NaYCdN2 (space group P-4m2)
functional: PBEsol
formation energy: -0.35 eV per atom

Mn2PCl (space group P3m1), spins ferromagnetic
functional: PBE
remark: doubtful: it includes the strain energy of another functional's geometry
formation energy: -0.13 eV per atom

SnIn (space group Imma)
functional: PBE
remark: doubtful: it includes the strain energy of another functional's geometry
formation energy: 0.05 eV per atom

ZrN (space group P6_3/mmc)
functional: PET-OMat-S (machine-learned potential)
formation energy: -1.47 eV per atom
measured: ZrN (B1, Fm-3m): formation enthalpy = -365.5 kJ/mol

Sb2InP3 (space group P-6m2)
functional: MACE-MPA-0 (machine-learned potential)
formation energy: 0.23 eV per atom

SbGaN2 (space group P3m1)
functional: MACE-MPA-0 (machine-learned potential)
formation energy: 0.12 eV per atom

L10 FePd (space group P4/mmm)
functional: PET-OMat-S (machine-learned potential)
formation energy: -0.06 eV per atom

FeCo2PdNi4 (space group P-4m2)
functional: PBEsol
formation energy: 0.00 eV per atom

NiCuAl2 (space group P2/m)
functional: PBEsol
formation energy: -0.27 eV per atom

Ni6BC2 (space group P-62m)
functional: LDA
formation energy: 0.10 eV per atom

BaSrHfPbO6 (space group F-43m)
functional: PBEsol
formation energy: -2.63 eV per atom

CdIn2SnO6 (space group P-6m2)
functional: r2SCAN
formation energy: -1.49 eV per atom

W5B2Si (space group I4/mcm)
functional: PBEsol
formation energy: -0.32 eV per atom

InGa2AlO6 (space group R3)
functional: RPBE+D3
remark: doubtful: it includes the strain energy of another functional's geometry
formation energy: -1.94 eV per atom

NbWO5 (space group I4mm)
functional: PBEsol
formation energy: -2.28 eV per atom

ZnO
functional: PBE+D4
formation energy: -1.50 eV per atom
measured: formation enthalpy = -348.28 kJ/mol (298.15 K)

Ta2NbC3 (space group P-6)
functional: revPBE
formation energy: -0.16 eV per atom

ordered CoPtGe0.5Si1.5 (space group Pm)
functional: PBEsol
formation energy: -0.65 eV per atom

ordered Hg0.5Mg0.5Se0.5Te0.5 (space group R3m)
functional: PBE+D3(BJ)
formation energy: -0.56 eV per atom

NbZrC (space group P3m1)
functional: r2SCAN
formation energy: -0.64 eV per atom

NbRuCo (space group Imma)
functional: PBEsol
formation energy: -0.12 eV per atom

AlAsO4 (space group I-4)
functional: PBE
formation energy: -1.98 eV per atom
measured: AlAsO4 (P3121): formation enthalpy = -1431.1 kJ/mol, or -2.4721 eV/atom (298.15 K)

Cs2Pb2Cl3I3 (space group P-4m2)
functional: MACE-MPA-0 (machine-learned potential)
formation energy: -1.36 eV per atom

Ta3Mn3Al2 (space group R3m)
functional: rSCAN
remark: doubtful: it includes the strain energy of another functional's geometry
formation energy: -0.09 eV per atom

ordered In0.5Ga0.5AlO3 (space group R3)
functional: PBE
formation energy: -2.30 eV per atom

BaPbSn2O6 (space group Amm2)
functional: PBE
formation energy: -1.77 eV per atom

Zr4AlCd (space group P-6m2)
functional: PET-OMAD-S (machine-learned potential)
formation energy: -0.21 eV per atom

WSiC2 (space group P6_3mc)
functional: PBE
formation energy: 0.27 eV per atom

HfZr2WCl12 (space group R-3m)
functional: PET-MAD-S 1.6 (machine-learned potential)
formation energy: -1.55 eV per atom

TiCrC (space group R3m)
functional: PBEsol
formation energy: -0.40 eV per atom

ordered In0.2Ga0.6Al0.2Sb (space group R3m)
functional: PET-OMAD-S+D3(BJ) (machine-learned potential)
formation energy: -0.03 eV per atom

Sn4Ge3Pb3 (space group Imm2)
functional: MACE-MPA-0 (machine-learned potential)
formation energy: 0.17 eV per atom